Simulation summary

* Cs2LaBiS4 (P2/m), on the lattice of Cs2LaBiSe4: r2SCAN meta-GGA (remark: without LO-TO splitting) top zone-centre optical mode 232 cm⁻¹
* α2-Ti$_3$Ga: DFT (PBEsol) (remark: without LO-TO splitting) top zone-centre optical mode 288 cm⁻¹